First-principles data

We ran DFT-HSE06 on a BaCa(001) slab (#129) (9.0 Å thick film) and found that its E_vac − E_F is 2.2 eV.

When a Ti5Ir6Zn(001) slab (#71) (18.5 Å thick film) is calculated with DFT-HSE06, the E_vac − E_F is 4.7 eV.